Simulation summary

Formula  Space group  Functional  Result
InNZr₂  R3m  DFT (LDA)  average DOS within approximately ±0.2 eV of the Fermi level 0.438 states/eV per atom; avg. Fermi velocity vF 3.788 10⁵ m/s
GePSrZn₂  I4mm  BEEF-vdW  average DOS within approximately ±0.2 eV of the Fermi level 0.198 states/eV per atom